TiW<sub>5</sub>PtAl (Pmm2) by MACE-MPA-0 (machine-learned potential) => bulk modulus 294 GPa
Co2Ge2Tm (100) surface (No. 139), film thickness 3.9 Å by r2SCAN (remark: doubtful: the cell isn't fully relaxed) => work function 4.2 eV
Au<sub>2</sub>In, (101) surface slab, ≈9 Å thick, In → Bi substitution at the outermost In sites by MS-PBEl => density of states within about 0.2 eV of the Fermi level 0.378 states/eV per atom
GeSiCSn (Pmm2) by r²SCAN+D3(BJ) => volume 18 Å³/atom
La8PtAu2, (110) film, about 10 Å thick (on the ordered crystal's own axes), with Y for the outermost La by HISS => computed band gap 0.0 eV
LaPd<sub>4</sub>Se<sub>2</sub> (P4<sub>2</sub>/mnm), tellurium dopant on a selenium site, substitution level 1/8 by optB88-vdW => density of states within about 0.4 eV of the Fermi level 0.495 states/eV per atom
Sc2In2S (R-3m) by LDA => computed band gap 0.0 eV
Ru2PtCuAl2 (P4/mmm), (110) surface, 4.3 Å film by HSE06 (remark: doubtful) => density of states within about 0.2 eV of the Fermi level 0.418 states/eV per atom
CaIrB (100) surface (C2/m), 10.5 Å thick film by HSE06 => work function 4.0 eV
Rb<sub>2</sub>PdSe<sub>2</sub> (Immm), neutral interstitial palladium, 35-atom supercell, elemental reference states by HSE06 (remark: doubtful: it includes the strain energy of another functional's geometry) => formation energy 1.1 eV
Ca<sub>2</sub>MnSbO<sub>6</sub> (C2/m) by r2SCAN (remark: not the ground state) => largest spin moment on one atom 3.434 μB
Mo<sub>12</sub>PtSi<sub>3</sub> (Pmmm), neutral molybdenum vacancy defect (site 5 of 5), 32-atom host supercell by r²SCAN+SOC => density of states within about 0.4 eV of the Fermi level 0.583 states/eV per atom
Sr<sub>3</sub>PdSn<sub>3</sub>Bi<sub>2</sub>, (10-10) surface slab, ~14 Å thick, indexed on the ordered crystal's axes, outermost Sr replaced by Ca by HSE06 => density of states within about 0.2 eV of the Fermi level 0.246 states/eV per atom
Zr4N5, (100) film, about 11 Å thick, with C for the outermost N by PBEsol => work function 3.1 eV
AuNbS<sub>3</sub> (P2<sub>1</sub>/m), 2D form, number of layers: 2 by r²SCAN+D3(BJ) => electron affinity 5.5 eV
ScHf<sub>4</sub>Zn<sub>5</sub> (110) surface (P4/mmm), 9.2 Å thick film by PET-OMAD-S (machine-learned potential) => surface energy 1.8 J/m2